Simulation summary

## IrMgF6 (R-3)
SevenNet-0 (machine-learned potential) results
G_VRH: 24.85 GPa
E_VRH: 55.48 GPa
C11: 48.33 GPa
C12: -5.10 GPa
C13: 20.95 GPa
C33: 69.11 GPa

## GaBiO4 (Cmmm)
PBEsol results
G_VRH: 73.70 GPa
E_VRH: 192.9 GPa
VRH Poisson's ratio: 0.309
polycrystalline P-wave velocity: 5.778 km/s
transverse sound velocity vt of the polycrystalline aggregate: 3.038 km/s
Debye temperature from elastic constants: 443.3 K

## Al3Co4Nb (P4/mmm)
MACE-MPA-0 (machine-learned potential) results
G_VRH: 97.27 GPa
E_VRH: 249.1 GPa
C11: 294.0 GPa
C12: 123.3 GPa
C13: 141.3 GPa
C33: 302.2 GPa

## ZrCoNi (Cmcm)
EAM (force field) results
G_VRH: 48.55 GPa
E_VRH: 131.6 GPa
VRH Poisson's ratio: 0.355
polycrystalline P-wave velocity: 5.138 km/s
transverse sound velocity vt of the polycrystalline aggregate: 2.433 km/s
Debye temperature from elastic constants: 337.4 K